* PbGeBr4 (C2/m), on the lattice of PbGeCl4: WC (remark: doubtful) directionally averaged hole effective mass (harmonic mean) 0.742 m_e
* lanthanum yttriate (C2/m, No. 12), (001) biaxial strain, ε = -1%: DFT-PBEsol directionally averaged hole effective mass (harmonic mean) 1.882 m_e, strain energy per atom 2.687 meV per atom, mean in-plane stress (negative in compression) -2.737 GPa
* O6TiZr2 (P-3m1, No. 164): DFT-PBE directionally averaged hole effective mass (harmonic mean) 0.722 m_e
* Al4CdO8Zn (F-43m, No. 216): DFT-PBE (remark: doubtful) directionally averaged hole effective mass (harmonic mean) 0.900 m_e